Simulation summary

Task: estimate the DFT-PBEsol result for AuCu3Sc4 [Im-3m, cubic] (remark: doubtful: the cell and its end members may not have kept one structure).
Answer: ΔE_mix vs. Pm-3m ScAu and Pm-3m ScCu 2.788 meV per atom